Crystal & System & Theory & Remark & Reaction energy of the ligand uptake step [eV] \\
\hline
5-coordinate surface site on α-AlF3(01-12) & reaction Al(C2H5)2* + F* + Zn(C2H5)2(g) → Al(C2H5)3* + ZnF(C2H5)(g) at a top Al atom (originally bonded to 5 F), 1.92 nm² surface cell & RPBE//r2SCAN+rVV10 & not checked against measurements; a state may be metastable & 0.91 \\
amorphous HfO2 with 6.7×10¹⁴ F atoms/cm² & reaction Hf(OCH3)3* + F* + CH3OH(g) → Hf(OCH3)4* + HF(g) at a top Hf atom (originally bonded to 5 F and 1 O), 1.19 nm² surface cell & RPBE//r2SCAN+rVV10 & not checked against measurements; one patch of a glass that a learned potential made; the surface is metastable, as it has a lower form & 0.62 \\
SnF4(001) & reaction SnCl2* + F* + HCl(g) → SnCl3* + HF(g) at a top Sn atom (originally bonded to 6 F), 1.65 nm² cell & rev-vdW-DF2//r2SCAN+rVV10 & not checked against measurements; a state may be metastable & 0.35 \\
HfF4 (100) with one HfF4 unit added & reaction Hf(CH3)* + F* + CH4(g) → Hf(CH3)2* + HF(g) at the added Hf atom (originally bonded to 6 F), 1.52 nm² surface cell & rev-vdW-DF2//r2SCAN+rVV10 & not checked against measurements & 2.53 \\
ZrF4 (β polymorph), (-111) surface & reaction Zr* + PMe3(g) → Zr(PMe3)* at a top Zr atom (originally bonded to 6 F), 1.80 nm² surface cell & HSE06-D3(BJ)//r2SCAN+rVV10 & not checked against measurements; a state may be metastable & -1.26 \\
bare rutile TiO2(110) & reaction Ti(acac)3* + Hacac(g) → Ti(acac)4* + H* (on O) at a top Ti atom (originally bonded to 5 O), 1.15 nm² cell & rev-vdW-DF2//r2SCAN+rVV10 & not checked against measurements; a state may be metastable; crowded by its periodic images; sensitive to the slab's thickness & -0.12 \\
unmodified α-Al2O3(0001) surface & reaction AlCl3(NH3)* + NH3(g) → AlCl3(NH3)2* at a top Al atom (originally bonded to 3 O), 1.37 nm² surface cell & r2SCAN+rVV10 & not checked against measurements; a state may be metastable & -1.36 \\
fluorinated hexagonal wurtzite (P6_3mc) ZnO(10-10) with 11.9 F/nm² & reaction ZnBr* + F* + SiBr4(g) → ZnBr2* + SiFBr3(g) at a top Zn atom (originally bonded to 4 F and 1 O), 1.34 nm² surface cell & HSE06-D3(BJ)//r2SCAN+rVV10 & not checked against measurements; a state may be metastable; the surface is metastable, as it has a lower form & -1.11 \\
amorphous HfF4 & reaction Hf(NMe2)* + F* + HNMe2(g) → Hf(NMe2)2* + HF(g) at a top Hf atom (originally bonded to 6 F), 1.39 nm² cell & r2SCAN+rVV10 & not checked against measurements; one site of one small amorphous model & 1.17 \\
GaF3(01-12) surface at a six-coordinate site & reaction Ga(CH3)2* + F* + Al(CH3)3(g) → Ga(CH3)3* + AlF(CH3)2(g) at a top Ga atom (originally bonded to 6 F), 2.01 nm² surface cell & rev-vdW-DF2//r2SCAN+rVV10 & not checked against measurements; a state may be metastable & -0.50 \\
unmodified α-Fe2O3(01-12) surface & reaction Fe* + HCOOH(g) → Fe(HCOO)* + H* (on O) at a top Fe atom (originally bonded to 5 O), 1.35 nm² surface cell & RPBE//r2SCAN+rVV10 & not checked against measurements & -0.91 \\
InF3(01-12) & reaction In(C2H5)2* + F* + Zn(C2H5)2(g) → In(C2H5)3* + ZnF(C2H5)(g) at a top In atom (originally bonded to 6 F), 1.17 nm² surface cell & rev-vdW-DF2//r2SCAN+rVV10 & not checked against measurements; a ligand is more a radical than an anion; a state may be metastable; electrons also move or pair; its electronic state is in doubt & 1.57 \\
clean monoclinic ZrO2(-111) surface & reaction Zr* + CF3COOH(g) → Zr(CF3COO)* + H* (on O) at a top Zr atom (originally bonded to 6 O), 1.33 nm² surface cell & rev-vdW-DF2//r2SCAN+rVV10 & not checked against measurements & -2.54 \\
amorphous AlOF model & reaction Al* + F* + SiBr4(g) → AlBr* + SiFBr3(g) at a top Al atom (originally bonded to 4 F and 2 O), for a reconstructed variant of the surface, lateral cell area 1.39 nm² & r2SCAN+rVV10 & not checked against measurements; one site of one small amorphous model & -0.33 \\
MgCl2(10-14) & reaction Mg(HCOO)* + Cl* + HCOOH(g) → Mg(HCOO)2* + HCl(g) at a top Mg atom (originally bonded to 5 Cl), 1.56 nm² surface cell & ωB97M-V//r2SCAN+rVV10 & not checked against measurements & -0.20 \\
NiCl2(10-14) & reaction Ni(SCH3)* + Cl* + CH3SH(g) → Ni(SCH3)2* + HCl(g) at a top Ni atom (originally bonded to 5 Cl), 1.44 nm² surface cell & HSE06-D3(BJ)//r2SCAN+rVV10 & not checked against measurements & 0.09 \\
bare bixbyite In2O3(111) & reaction In* + Htfac(g) → In(tfac)* + H* (on O) (tfac = trifluoroacetylacetonate) at a top In atom (originally bonded to 5 O), 1.78 nm² cell & RPBE//r2SCAN+rVV10 & not checked against measurements; a state may be metastable & -0.10 \\
adsorbate-free MgO(100) & reaction MgCl2* + NH3(g) → MgCl2(NH3)* at a top Mg atom (originally bonded to 5 O), 1.41 nm² surface cell & ωB97M-V//r2SCAN+rVV10 & not checked against measurements; a state may be metastable & -0.85 \\
bare bixbyite Sc2O3(111) & reaction Sc(acac)2* + Hacac(g) → Sc(acac)3* + H* (on O) at a top Sc atom (originally bonded to 5 O), 1.67 nm² cell & r2SCAN+rVV10 & not checked against measurements; a state may be metastable; the last uptake includes an O atom's return to its site & -0.86 \\
(101) surface of α-cristobalite SiO2 with 4.9 F/nm² & reaction Si* + F* + CH4(g) → Si(CH3)* + HF(g) at a top Si atom (originally bonded to 3 O and 1 F), 1.63 nm² surface cell & r2SCAN+rVV10 & not checked against measurements & 1.43 \\
bare β-Ga2O3(010) & reaction Ga(HCOO)2* + HCOOH(g) → Ga(HCOO)3* + H* (on O) at a top Ga atom (originally bonded to 3 O), 1.37 nm² cell & rev-vdW-DF2//r2SCAN+rVV10 & not checked against measurements; a state may be metastable; the surface is metastable, as it has a lower form & -1.83 \\
fluorinated m-HfO2(-111) with 18.3 F/nm² & reaction HfBr3* + F* + SiBr4(g) → HfBr4* + SiFBr3(g) at a top Hf atom (originally bonded to already come out onto the surface, 6.3 Å from its site, and has 6 F), for a reconstructed variant of the surface, lateral cell area 1.31 nm² & rev-vdW-DF2//r2SCAN+rVV10 & not checked against measurements; a state may be metastable; the surface has many rebuilt forms, and lower ones may exist; the surface is metastable, as it has a lower form & 0.04 \\
Cu(111) with an adatom & reaction Cu(hfac)* + PMe3(g) → Cu(hfac)(PMe3)* at the added Cu atom (originally bonded to 3 Cu), 1.37 nm² surface cell & rev-vdW-DF2//r2SCAN+rVV10 & not checked against measurements; a state may be metastable & -1.54 \\
SnO2(110) (rutile, fluorinated, F coverage 9.3 nm⁻²) & reaction SnH* + F* + H2(g) → SnH2* + HF(g) at a top Sn atom (originally bonded to 5 O and 1 F), 1.29 nm² surface cell & RPBE//r2SCAN+rVV10 & not checked against measurements; a state may be metastable; sensitive to the slab's thickness & 1.95 \\
Ru(0001) with an adatom & reaction Ru(hfac)2* + Hhfac(g) → Ru(hfac)3* + 0.5 H2(g) at the added Ru atom (originally bonded to 3 Ru), 1.57 nm² cell & rev-vdW-DF2//r2SCAN+rVV10 & not checked against measurements; crowded by its periodic images; its electronic state is in doubt & -1.03 \\